We ran r2SCAN+U on Pb₅MnSb₂O₁₁ [Cmcm, No. 63] and found that its electric field gradient V_zz at Mn is -4.46 ×10²¹ V/m², its asymmetry parameter of the electric field gradient at Mn is 0.62, its absolute value of the nuclear quadrupole coupling constant of manganese is 35.6 MHz, its highest nuclear quadrupole resonance frequency of manganese is 10.0 MHz, its electric field gradient V_zz at Sb is -2.87 ×10²¹ V/m² and its asymmetry parameter of the electric field gradient at Sb is 0.50. We ran HSE on Y3SbO3 [C2/m] and found that its computed E_g^dir is 1.46 eV, its computed E_g (with SOC) is 0.95 eV and its computed spin-orbit-corrected direct band-gap energy is 1.46 eV. When Li₃Al₃SiO₈ [R3̄m, No. 166] is calculated with r²SCAN, the electron effective mass in the ab plane is 0.44 mₑ and the effective mass of electrons along the crystallographic c axis is 0.60 mₑ. When CaPd₄Si₂ [P4₂/mnm, No. 136] is calculated with r²SCAN, the orbital-resolved DOS at E_F for Ca 3d (eV⁻¹ per Ca atom) is 0.39, the orbital-resolved DOS at E_F for Pd 4d (eV⁻¹ per Pd atom) is 0.32 and the orbital-resolved DOS at E_F for Si 3p (eV⁻¹ per Si atom) is 0.64.